DFT results

Q: What does r2SCAN+D4 give for AlPBr4Cl4 (F-43m)?
A: The formation energy is -1.0 eV per atom.

Task: estimate the r2SCAN result for Ca3AlSb3 (Pnma).
Answer: mean atomic volume 30 A^3/atom

Task: estimate the optB86b-vdW result for Tl2SrO2 (R-3m).
Answer: total magnetic moment per atom 0.0 μB/atom

Task: estimate the HSE06 result for cubic tin(II) tungstate.
Answer: calculated minimum direct band gap 4.74 eV
Experimentally, it has an optical gap of 2.91 eV (β, powder, microcubes).